First-principles data

Crystal	Case	Theory	Remark	Result
the reaction N2H4* → 2 NH2* on Ru(0001) precovered with 1.9 (EtCp) per nm²	1.59 nm² cell	optB88-vdW//rev-vdW-DF2	the same calculation in rev-vdW-DF2 missed its lab check on clean surfaces' barriers	activation barrier relative to the adsorbed reactant 0.22 eV; activation barrier for the back reaction starting from separately adsorbed products 2.08 eV
CH3CH(CH3)OH(ads) → CH3CH(CH2)OH(ads) + H(ads) on Rh(111) at a PF3 precoverage of 3.0 nm⁻²	1.01 nm² cell	RPBE//rev-vdW-DF2	-	activation barrier relative to the adsorbed reactant 1.16 eV; transition-state energy relative to that on the clean surface, both referenced to the gas phase 0.27 eV